First-principles data

Within harmonic transition-state theory on rev-vdW-DF2, the reaction HCHO* → CH2* + O* on Ru(0001) precovered with 1.9 (EtCp) per nm² (1.59 nm² cell) (remark: this method missed its lab check on clean surfaces' barriers; any barrier to entering the layer is left out) is found to have a log10 of the reaction probability per collision from the gas (300 °C, if the layer doesn't block it) of -0.6.
the bond-breaking step MoO$_{2}$Br$_{2}$* → MoO$_{2}$Br* + Br* on hydrogen-precovered molybdenum (110), 10.7 H nm⁻² (supercell area of 1.12 nm²) was studied in harmonic transition-state theory on rev-vdW-DF2 (remark: this method missed its lab check on clean surfaces' barriers; the layer rearranges into a higher form than its reference, and a lower one may exist; may be too fast, as any rise to the separated fragments isn't counted), where its log10 of the reaction probability per collision from the gas (300 °C, if the layer doesn't block it) equals 0.0.
the reaction Rh(C2H4)2(Cp)* → Rh(cyclo[CCHCHCHCH])(C2H4)2* + H* on Rh(111) precovered with 12.7 H per nm² (supercell area of 1.57 nm²) was studied in harmonic transition-state theory on r2SCAN+rVV10//rev-vdW-DF2 (remark: the same calculation in rev-vdW-DF2 missed its lab check on clean surfaces' barriers; any barrier to entering the layer is left out; the slab's lower magnetic state isn't used; may be too fast, as any rise to the separated fragments isn't counted), where its log10 of the reaction probability per collision from the gas (300 °C, if the layer doesn't block it) equals 0.0.